Simulation summary

Formula	Space group	Method	Result
Ga5AlN6	No. 146	r²SCAN	elastic stiffness coefficient c13 97.56 GPa; elastic stiffness coefficient c33 397.2 GPa; elastic stiffness coefficient c44 99.64 GPa; Poisson's ratio from the Hill-averaged bulk and shear moduli 0.257; Vickers hardness H_V from an empirical formula 17.46 GPa; longitudinal acoustic velocity (polycrystalline average) 7.911 km s⁻¹
Pb2TeCl2	P-3m1	WC	elastic stiffness coefficient c13 34.38 GPa; elastic stiffness coefficient c33 34.04 GPa; elastic stiffness coefficient c44 25.93 GPa; Poisson's ratio from the Hill-averaged bulk and shear moduli 0.344; longitudinal acoustic velocity (polycrystalline average) 2.825 km s⁻¹; polycrystalline shear wave velocity 1.377 km s⁻¹
InAuPt2	No. 123	PBEsol	elastic stiffness coefficient c13 175.3 GPa; elastic stiffness coefficient c33 267.3 GPa; elastic stiffness coefficient c44 82.57 GPa; Poisson's ratio from the Hill-averaged bulk and shear moduli 0.350; longitudinal acoustic velocity (polycrystalline average) 4.051 km s⁻¹; polycrystalline shear wave velocity 1.946 km s⁻¹
AlCdSbSe	No. 160	PBEsol	elastic stiffness coefficient c13 32.05 GPa; elastic stiffness coefficient c33 95.41 GPa; elastic stiffness coefficient c44 19.10 GPa; Poisson's ratio from the Hill-averaged bulk and shear moduli 0.312; longitudinal acoustic velocity (polycrystalline average) 4.060 km s⁻¹; polycrystalline shear wave velocity 2.124 km s⁻¹
Ga6N5As	P31m	PBEsol	elastic stiffness coefficient c13 78.53 GPa; elastic stiffness coefficient c33 319.9 GPa; elastic stiffness coefficient c44 73.41 GPa; Poisson's ratio from the Hill-averaged bulk and shear moduli 0.264; Vickers hardness H_V from an empirical formula 13.07 GPa; longitudinal acoustic velocity (polycrystalline average) 6.671 km s⁻¹
SnNbTiHf	No. 99	PBEsol	elastic stiffness coefficient c13 96.97 GPa; elastic stiffness coefficient c33 190.3 GPa; elastic stiffness coefficient c44 75.00 GPa; direction-averaged Drude plasma frequency 3.971 eV; ab-plane unscreened plasma frequency 4.126 eV; ω_p ∥ c 3.643 eV
InGaB2N4	I-42m	PBEsol	elastic stiffness coefficient c13 167.7 GPa; elastic stiffness coefficient c33 448.8 GPa; elastic stiffness coefficient c44 156.6 GPa; Poisson's ratio from the Hill-averaged bulk and shear moduli 0.256; Vickers hardness H_V from an empirical formula 21.08 GPa; longitudinal acoustic velocity (polycrystalline average) 8.444 km s⁻¹
BiLi2CsBr6	No. 148	PBEsol	elastic stiffness coefficient c13 6.18 GPa; elastic stiffness coefficient c33 19.92 GPa; elastic stiffness coefficient c44 4.11 GPa; Poisson's ratio from the Hill-averaged bulk and shear moduli 0.286; longitudinal acoustic velocity (polycrystalline average) 2.311 km s⁻¹; polycrystalline shear wave velocity 1.265 km s⁻¹
Bi2Cu2O2SSe	No. 99	HSE06+D3(BJ)	elastic stiffness coefficient c13 72.99 GPa; elastic stiffness coefficient c33 122.6 GPa; elastic stiffness coefficient c44 50.39 GPa; Poisson's ratio from the Hill-averaged bulk and shear moduli 0.295
AlIn2Y2N5	No. 166	PBEsol	elastic stiffness coefficient c13 97.75 GPa; elastic stiffness coefficient c33 347.3 GPa; elastic stiffness coefficient c44 88.66 GPa; Poisson's ratio from the Hill-averaged bulk and shear moduli 0.289; longitudinal acoustic velocity (polycrystalline average) 6.698 km s⁻¹; polycrystalline shear wave velocity 3.648 km s⁻¹
Cu8Co	No. 139	PBEsol	elastic stiffness coefficient c13 152.4 GPa; elastic stiffness coefficient c33 211.1 GPa; elastic stiffness coefficient c44 101.1 GPa; maximum atom-resolved spin moment 1.137 Bohr magnetons; Poisson's ratio from the Hill-averaged bulk and shear moduli 0.341; longitudinal acoustic velocity (polycrystalline average) 5.215 km s⁻¹
AgSr2LiSb2	No. 187	PBEsol	elastic stiffness coefficient c13 22.19 GPa; elastic stiffness coefficient c33 50.98 GPa; elastic stiffness coefficient c44 29.29 GPa; Poisson's ratio from the Hill-averaged bulk and shear moduli 0.210; longitudinal acoustic velocity (polycrystalline average) 3.917 km s⁻¹; polycrystalline shear wave velocity 2.373 km s⁻¹